Tl₂NpCl₄F₂ (C2/m, No. 12) by HSE06 → calculated energy gap 3.5 eV
Ba₅MgZn₄ (P4/mmm, No. 123) by r2SCAN → width of the hyperbolic region 0.00 eV, ⟨ε_2^inter⟩ (800–2500 nm) 23
Sc₄AsSe₂ (Cmcm, No. 63) by r2SCAN → ρλ along the worst axis 33.9 ×10⁻¹⁶ Ω m²
MgSi (P2₁/m, No. 11) by r2SCAN → stiffness coefficient c11 131 GPa, stiffness coefficient c12 42.3 GPa, stiffness coefficient c13 45.1 GPa, stiffness coefficient c22 147 GPa, stiffness coefficient c23 25.4 GPa, stiffness coefficient c33 96.7 GPa